Crystal & Symmetry & Case & Method & Remark & Smallest-magnitude principal value of the ¹⁷⁷Hf hyperfine tensor [MHz] & Intermediate-magnitude principal value of the ¹⁷⁷Hf hyperfine tensor [MHz] & Hafnium-177 hyperfine interaction tensor eigenvalue farthest from zero [MHz] \\
\hline
monoclinic HfO2 & P21/c & N on O's site next to S on O's site, charge 0, spin 1/2, on the O site with 4 Hf at a mean 2.20 Å and the O site with 3 Hf at a mean 2.08 Å, about C1 symmetry, nucleus: Hf with 5 O at 2.06 to 2.25 Å, 1 N at 2.18 Å and 1 S at 2.59 Å, 2.18 Å from the atom with the most spin & HSE & this charge is never the stable one; the isotropic part lacks core polarization & -14.4 & -20.3 & -20.6 \\
HfSiO$_{4}$ (hafnium(IV) silicate) & I4$_{1}$/amd & Ti substitutional on Hf adjacent to the O vacancy (TiHf–VO), charge -2, spin 1, about Cs symmetry, nucleus: Hf with 7 O at 2.07 to 2.27 Å, 3.28 Å from the atom with the most spin & HSE & hardly checked against measurements for such a metal; the isotropic part lacks core polarization & 5.21 & 6.42 & 10.1 \\